{"compound": "rhombohedral As₂BaLi₄", "space_group": "No. 166", "method": "r2SCAN+rVV10", "computed smallest valence-to-conduction band gap at the same k-point [eV]": 1.550}
{"compound": "LuOF", "space_group": "R-3m", "method": "HISS", "computed smallest valence-to-conduction band gap at the same k-point [eV]": 7.875}
{"compound": "Cs2HfClBr5", "space_group": "I4mm", "method": "DFT-HSE06", "computed smallest valence-to-conduction band gap at the same k-point [eV]": 4.438}
{"compound": "o-N₄Zr₃", "observed": "N4Zr3 (cubic (c-N4Zr3), I-43d): band gap = 1.6 eV", "method": "HSEsol+SOC", "computed smallest valence-to-conduction band gap at the same k-point [eV]": 1.994}
{"compound": "monoclinic As₂Ga₅P₃", "space_group": "No. 5", "system": "under biaxial strain of -2% in the (010) plane", "observed": "GaP0.6As0.4 (alloy, F-43m): smallest direct gap = 2.16 eV (polycrystal, 1e+17 carriers per cm³, 300 K, electroreflectance)", "method": "rSCAN", "computed smallest valence-to-conduction band gap at the same k-point [eV]": 1.927}
{"compound": "monoclinic AgCs₄Li₃Te₈Ti₂", "space_group": "No. 5", "system": "(001)-plane biaxial strain: +2%, cell clamped out of plane", "method": "DFT-HSE06", "computed smallest valence-to-conduction band gap at the same k-point [eV]": 2.318}
{"compound": "rhombohedral O₆PbSr₂Zr", "space_group": "No. 146", "method": "QSGW", "computed smallest valence-to-conduction band gap at the same k-point [eV]": 5.391}
{"compound": "triclinic Al₅Ga₃N₈", "space_group": "No. 1", "system": "ordering with P1 symmetry, 58% of pairs unlike", "method": "DFT (LDA)", "computed smallest valence-to-conduction band gap at the same k-point [eV]": 3.354}
{"compound": "C4H16B5NO11", "space_group": "P1", "method": "HSE06+D3", "computed smallest valence-to-conduction band gap at the same k-point [eV]": 7.222}
{"compound": "stannite CdCu₂SnTe₄", "method": "DFT-HSE06", "computed smallest valence-to-conduction band gap at the same k-point [eV]": 0.665}
{"compound": "ilmenite-type CaO₃Sn", "system": "under biaxial strain of -1.5% in the (0001) plane", "method": "TASK", "computed smallest valence-to-conduction band gap at the same k-point [eV]": 5.480}
{"compound": "C9H10As2", "space_group": "P21", "method": "HSE06+D3", "computed smallest valence-to-conduction band gap at the same k-point [eV]": 4.211, "harmonic mean of the directional hole effective masses [mₑ]": 4.540}
{"compound": "C4H5N3O2", "space_group": "P1", "system": "+3% uniaxial strain along [100], other dimensions held", "method": "DSH", "computed smallest valence-to-conduction band gap at the same k-point [eV]": 5.271}
{"compound": "Bi3SbS3Te3", "space_group": "Pm", "method": "DFT-HSE06", "computed smallest valence-to-conduction band gap at the same k-point [eV]": 0.814}
{"compound": "monoclinic Ba₂CdSrTe₄", "space_group": "No. 10", "method": "DFT-HSE06", "computed smallest valence-to-conduction band gap at the same k-point [eV]": 1.571, "harmonic mean of the directional hole effective masses [mₑ]": 0.364}
{"compound": "rhombohedral InSbSe₂", "space_group": "No. 160", "method": "HSEsol", "computed smallest valence-to-conduction band gap at the same k-point [eV]": 0.514}
{"compound": "Mg8SSe7", "space_group": "P3m1", "method": "GW (G0W0 from PBEsol)", "computed smallest valence-to-conduction band gap at the same k-point [eV]": 4.057}
{"compound": "tetragonal O₄Pb₂Sn", "space_group": "No. 139", "method": "DFT-HSE06", "computed smallest valence-to-conduction band gap at the same k-point [eV]": 3.158}
{"compound": "In2O3", "space_group": "Cmc21", "observed": "In2O3 (Ia-3): band gap = 2.7 eV", "method": "GW (G0W0 from HSE06)", "computed smallest valence-to-conduction band gap at the same k-point [eV]": 3.449}
{"compound": "monoclinic Ge₃PbSSe₃", "space_group": "No. 8", "system": "uniaxial ε_[010] = -2.25%, ε⊥ = 0", "method": "DFT-HSE06", "computed smallest valence-to-conduction band gap at the same k-point [eV]": 0.802, "elastic strain energy [meV/atom]": 3.732, "σ_uniaxial (tensile > 0) [GPa]": -2.202}
{"compound": "Ag2HgSiSTe3", "space_group": "Cm", "method": "DFT-HSE06", "computed smallest valence-to-conduction band gap at the same k-point [eV]": 1.117, "harmonic mean of the directional hole effective masses [mₑ]": 0.257}
{"compound": "orthorhombic BGa₂N₃", "space_group": "No. 44", "method": "DFT-HSE06", "computed smallest valence-to-conduction band gap at the same k-point [eV]": 4.099, "harmonic mean of the directional hole effective masses [mₑ]": 0.488}
{"compound": "triclinic C₂₀H₁₀N₄S₂", "space_group": "No. 2", "system": "at p = 2 GPa", "method": "HSE06+D3(BJ)", "remark": "doubtful: the cell isn't fully relaxed", "computed smallest valence-to-conduction band gap at the same k-point [eV]": 1.365}
{"compound": "Mg3CdZn2Te6", "space_group": "Cm", "method": "r2SCAN+rVV10", "computed smallest valence-to-conduction band gap at the same k-point [eV]": 2.057}